Calculated properties

WRh3 contact to 3C-SiC(110); r2SCAN; interface energy 1.95 J/m²
WS2(0001)/tetragonal BaTiO3(100) interface; r²SCAN+rVV10; work of separation 0.49 J/m²; shortest distance across 2.85 Å; interface dipole -0.32 eV